Computed values

Calculations on Hf at the Σ13 (320) symmetric tilt grain boundary about [001] in fcc Cu (substituting for Cu 2.7 Å from the boundary plane, one solute atom per 0.69 nm²) with DFT-r2SCAN (remark: this method missed its lab check) yield a segregation energy from a substitutional site in bulk Cu (negative if bound) of -0.76 eV.
With DFT-r2SCAN, we obtain for Mo at the coincidence interface of Cu(111) with N-terminated TiN(111) (substituting on the most open Cu site, one solute atom per 0.66 nm², matched at 4:3 surface cells, rotated by 30°, TiN strained by -2.4% and -2.4%) (remark: not checked against measurements; an idealized interface, with no sites tried inside the TiN; the two sides sheared, so it depends on the coverage) a segregation energy from a substitutional site in bulk Cu (negative if bound) of -0.03 eV.